| Compound | Case | Functional | Remark | Result |
|---|---|---|---|---|
| h-BN | Mg at the B position paired with antisite B on the N sublattice, at the measured lattice, charge 0, spin 1/2, about C1 symmetry, nucleus: N with 3 B at 1.41 to 1.46 Å, 2.67 Å from the atom with the most spin | HSE06 | - | ¹⁴N isotropic hyperfine coupling constant 0.89 MHz; nitrogen-14 anisotropic hyperfine parameter (A∥ − a)/2 1.63 MHz; ¹⁴N quadrupole coupling constant e²qQ/h 0.53 MHz; quadrupole asymmetry parameter 0.71; spin-up minus spin-down electron count in the atom's Voronoi cell 0.029 electrons; N$_{s}$↑ − N$_{s}$↓ in the atom's PAW sphere 0.001 electrons |
| aluminum nitride AlN | Pd at the Al position, charge +1, spin 1, about C3v symmetry, nucleus: N with 4 Al at 1.87 to 1.90 Å, 4.79 Å from the atom with the most spin, mean of 6 alike | r²SCAN on HSE06 geometries | in a test radical the isotropic part was over 25% off the all-electron value | ¹⁴N isotropic hyperfine coupling constant 1.48 MHz; nitrogen-14 anisotropic hyperfine parameter (A∥ − a)/2 0.67 MHz |